r2SCAN+rVV10 gives Na2PtBr4 (space group I4/mmm) a mean Bader effective charge QB of Na of 0.89 e, a mean Bader effective charge QB of Pt of 0.30 e and a mean Bader effective charge QB of Br of -0.52 e.

r2SCAN+U predicts that SrCr3(BO3)4 (space group R32) has a maximum ρλ over the transport axes of 106 ×10⁻¹⁶ Ω m² and a degree of spin polarization of the current of 100 %.

DFT-r2SCAN predicts that TaNb14Ir (space group Cmmm) (remark: metallic, and in good metals electrons carry most of the heat) has a bulk-to-shear modulus ratio of 6.39, a longitudinal sound velocity vL of 4.80 km s⁻¹, a shear-wave speed cs of 1.73 km s⁻¹, an average sound velocity of 1.96 km s⁻¹, a ΘD of 224 K and a glass limit of κ_lat of 0.68 W/(m·K).

DFT-r2SCAN predicts that AuAsS4 (space group P-1) has a r2SCAN Eg w/o SOC of 1.22 eV.

DFT-r2SCAN predicts that Sc2Ru5AlSi2 (space group P4/mbm) (remark: metallic, and in good metals electrons carry most of the heat) has a bulk-to-shear modulus ratio of 2.07, a longitudinal sound velocity vL of 6.51 km s⁻¹, a shear-wave speed cs of 3.53 km s⁻¹, an average sound velocity of 3.93 km s⁻¹, a ΘD of 477 K and a glass limit of κ_lat of 1.3 W/(m·K).

DFT-r2SCAN gives Mg2AsPO7 (space group Cm) an effective mass of electrons of 0.52 m₀.

DFT-r2SCAN predicts that ErCmS3 (space group Cmcm) (remark: 4f levels left out) has an energy above hull (E_hull) of 5 meV per atom, a density of 7.37 g/cm3 and a total magnetization excluding 4f moments of 0.00 μB per formula unit.

r2SCAN+rVV10 predicts that KNaHfTe3 (space group C2/m) has a main component Vzz of the EFG tensor at K of -0.94 ×10²¹ V/m², an asymmetry parameter of the electric field gradient at K of 0.09, a K NQCC (absolute value) of 1.38 MHz, a highest NQR transition frequency for K of 0.688 MHz, a main component Vzz of the EFG tensor at Hf of -2.52 ×10²¹ V/m² and an asymmetry parameter of the electric field gradient at Hf of 0.27.

r2SCAN+rVV10 gives the 121Sb Mössbauer spectrum of K2Al2Sb3 (space group P21/c) a mean IS (vs. InSb) of 0.58 mm/s.

DFT-r2SCAN gives Rb3Sr2RhO6 (space group C2/m) a cell volume per atom of 17.1 Å³ per atom.

DFT-r2SCAN predicts that Fe17Ni12 (space group I-43m) has a μ_0M_s of 2.02 T and a spin polarization ratio at the Fermi level of -63 %.

DFT-r2SCAN predicts that RbTl(SH)2 (space group I4/m) has a formation energy per atom of -0.60 eV atom⁻¹.

DFT-r2SCAN gives Ba4SrB3N6 (space group Im-3m) an asymmetry parameter of the electric field gradient at B of 0.00, a B NQCC (absolute value) of 3.32 MHz, a highest NQR transition frequency for B of 1.66 MHz, a main component Vzz of the EFG tensor at N of -0.50 ×10²¹ V/m², an asymmetry parameter of the electric field gradient at N of 0.00 and a N NQCC (absolute value) of 0.245 MHz.

r2SCAN+rVV10 predicts that C8H14B2F8N2 (space group P21/c) has a N NQCC (absolute value) of 0.395 MHz and a highest NQR transition frequency for N of 0.314 MHz.

r2SCAN+U predicts that SnV2(PO4)3 (space group C2) has a formation energy per atom of -2.41 eV atom⁻¹.

DFT-r2SCAN predicts that GaHfSe (space group P4/nmm) has an Im ε_inter at ħω = 0.5 eV of 12, an Im ε_inter at ħω = 0.75 eV of 8.2, an Im ε_inter at ħω = 1 eV of 7.3, an Im ε_inter at ħω = 1.25 eV of 12, an Im ε_inter at ħω = 1.5 eV of 9.0 and an Im ε_inter at ħω = 2 eV of 11.

DFT-r2SCAN predicts that NiPtGe2 (space group Pmn21) has a N(EF) including spin-orbit coupling of 0.30 per eV per atom.

DFT-r2SCAN gives Y6C2PSe3 (space group C2/m) a Drude plasma frequency of 3.01 eV, a Fermi velocity vF (rms) of 6.53 ×10⁵ m/s, a resistivity–mean free path product (ρλ) of 36.3 ×10⁻¹⁶ Ω m², a smallest intraband plasma frequency of 2.50 eV, a Drude plasma energy (maximum over directions) of 3.42 eV and a resistivity scaling figure of merit ρλ for the best axis of 29.0 ×10⁻¹⁶ Ω m².

DFT-r2SCAN predicts that PdSbS (space group Pca21) has an Im ε_inter at ħω = 0.5 eV of 39, an Im ε_inter at ħω = 0.75 eV of 29, an Im ε_inter at ħω = 1 eV of 14, an Im ε_inter at ħω = 1.25 eV of 14, an Im ε_inter at ħω = 1.5 eV of 16 and an Im ε_inter at ħω = 2 eV of 18.

DFT-r2SCAN gives Cu2AgAu4 (space group Pbam) a Fermi-level DOS projected onto Cu 3d orbitals (per eV per Cu atom) of 0.097, a Fermi-level DOS projected onto Ag 4d orbitals (per eV per Ag atom) of 0.056 and a Fermi-level DOS projected onto Au 5d orbitals (per eV per Au atom) of 0.088.

DFT-r2SCAN gives Re6CoPd (space group P-6m2) a μ_0M_s of 0.023 T and a spin polarization ratio at the Fermi level of -25 %.

DFT-r2SCAN gives La3NiZn3 (space group Imm2) a calculated electronic band gap of 0.00 eV.

DFT-r2SCAN predicts that Pd3Zn8 (space group C2/m) has an unscreened Drude ħω_p of 6.60 eV, a smallest principal Drude plasma energy ħω_p of 5.31 eV, a lowest plasmon energy ħω_pl of 13.72 eV, a negative of the ratio of the real to the imaginary part of the permittivity at 633 nm of 0.68, a solar absorptance αs (opaque) of 29 % and a luminous transmittance T_lum for a 10 nm thin film of 29 %.

DFT-r2SCAN predicts that TbPt2Si2 (space group I4/mmm) has a Fermi-level DOS projected onto Tb 5d orbitals (per eV per Tb atom) of 0.63, a Fermi-level DOS projected onto Pt 5d orbitals (per eV per Pt atom) of 0.50 and a Fermi-level DOS projected onto Si 3p orbitals (per eV per Si atom) of 0.33.